Computed values

[DFT-r2SCAN] Sc3Ni2CuAl3 (P-62m): net spin moment = 0.00 Bohr magnetons per atom
[r2SCAN+U] Na3TlFe2O6 (C2/m): maximum local magnetic moment = 4.04 μB, volume magnetization μ0M = 0.00 T, E(lowest non-FM order) − E(FM) = -1 meV per magnetic atom
[DFT-PBE] orthorhombic Br₂Ca: E_form = -2.05 eV per atom [experiment: formation enthalpy -162.2 kcal/mol (298 K)]
[r2SCAN+rVV10] Cs2OsO4Cl2 (C2): calculated Eg = 1.02 eV